Simulation summary

[PBEsol] Zr₂Ni₂Sb, (100) slab, thickness: approx. 10 Å, indexing: ordered cell, substitution: Co for outermost Ni: WF = 3.58 eV
[LDA] Li2Mg2BiAs (P-4m2): G_VRH = 30.59 GPa, Young's modulus E in the Hill approximation = 74.32 GPa, single-crystal elastic constant C11 = 86.47 GPa, single-crystal elastic constant C12 = 17.45 GPa